Simulation summary

Task: estimate the r²SCAN+SOC result for TaWO₄ (P6̄m2, No. 187) (-1.5% equibiaxial strain in (0001)).
Answer: near-Fermi-level density of states (DOS, window half-width ≈ 0.2 eV) 0.474 states/eV per atom

Q: What does optB88-vdW give for WMoN₂ (P3̄m1, No. 164) (uniaxial strain ∥ [0001]: -1%)?
A: The near-Fermi-level density of states (DOS, window half-width ≈ 0.2 eV) is 0.456 states/eV per atom, the mean magnitude of the group velocity on the Fermi surface is 7.065 10⁵ m/s, the total energy per atom referenced to zero strain is 2.039 meV per atom and the stress along the uniaxial loading direction (positive for tension) is -6.134 GPa.

Task: estimate the PBE result for Ag2In (Cm).
Answer: near-Fermi-level density of states (DOS, window half-width ≈ 0.2 eV) 0.258 states/eV per atom

Q: What does PBE give for AuSbTe2 (R3m) (-1% biaxial strain in the (0001) plane)?
A: The near-Fermi-level density of states (DOS, window half-width ≈ 0.2 eV) is 0.601 states/eV per atom, the mean magnitude of the group velocity on the Fermi surface is 7.984 10⁵ m/s and the avg. in-plane stress (+ = tension) is -0.389 GPa.

Q: What does LDA give for anti-CdI2-type Ti₂O?
A: The near-Fermi-level density of states (DOS, window half-width ≈ 0.2 eV) is 0.363 states/eV per atom and the mean magnitude of the group velocity on the Fermi surface is 3.601 10⁵ m/s.

Task: estimate the PBE result for TiVCu₂ (Pmm2, No. 25).
Answer: near-Fermi-level density of states (DOS, window half-width ≈ 0.2 eV) 0.816 states/eV per atom and mean magnitude of the group velocity on the Fermi surface 3.176 10⁵ m/s

Task: estimate the r2SCAN result for La₃Mn₃Al₂C₂ (P4̄m2, No. 115) (under 8 GPa).
Answer: near-Fermi-level density of states (DOS, window half-width ≈ 0.2 eV) 0.493 states/eV per atom, electron spin polarization in an energy window around EF -4.79 % and maximum spin magnetic moment on a single atom 3.644 μB

Task: estimate the LDA result for WReS₃Se (P3m1, No. 156).
Answer: near-Fermi-level density of states (DOS, window half-width ≈ 0.2 eV) 0.408 states/eV per atom

Q: What does PBE give for Ti₂PBr (P6̄m2, No. 187) (+2% equibiaxial strain in (0001))?
A: The near-Fermi-level density of states (DOS, window half-width ≈ 0.2 eV) is 0.819 states/eV per atom, the mean magnitude of the group velocity on the Fermi surface is 1.960 10⁵ m/s, the total energy per atom referenced to zero strain is 6.770 meV per atom and the avg. in-plane stress (+ = tension) is 3.039 GPa.

Q: What does PBE give for ZrTa₂ (Fd3̄m, No. 227)?
A: The near-Fermi-level density of states (DOS, window half-width ≈ 0.2 eV) is 2.112 states/eV per atom.

Q: What does revPBE give for BaPt₅ (P6/mmm, No. 191)?
A: The near-Fermi-level density of states (DOS, window half-width ≈ 0.2 eV) is 0.633 states/eV per atom.

Task: estimate the PBE result for TaNb3AsP3 (Pmm2) (+1.5% uniaxial strain along [100]) (remark: doubtful).
Answer: near-Fermi-level density of states (DOS, window half-width ≈ 0.2 eV) 0.116 states/eV per atom

Q: What does rev-vdW-DF2 give for NbSiC2 (P-3m1)?
A: The near-Fermi-level density of states (DOS, window half-width ≈ 0.2 eV) is 0.195 states/eV per atom.

Task: estimate the LDA result for PtNiAl₃ (P3m1, No. 156).
Answer: near-Fermi-level density of states (DOS, window half-width ≈ 0.2 eV) 0.211 states/eV per atom

Task: estimate the LDA result for Ni₂Bi₂S₃Se₃ (R3, No. 146).
Answer: near-Fermi-level density of states (DOS, window half-width ≈ 0.2 eV) 0.651 states/eV per atom

Q: What does PBEsol give for L12 Fe₃Ni (uniaxial strain ∥ [001]: +1%)?
A: The near-Fermi-level density of states (DOS, window half-width ≈ 0.2 eV) is 1.415 states/eV per atom, the mean magnitude of the group velocity on the Fermi surface is 2.589 10⁵ m/s, the electron spin polarization in an energy window around EF is 14.78 %, the maximum spin magnetic moment on a single atom is 1.842 μB, the total energy per atom referenced to zero strain is 0.386 meV per atom and the stress along the uniaxial loading direction (positive for tension) is 1.330 GPa.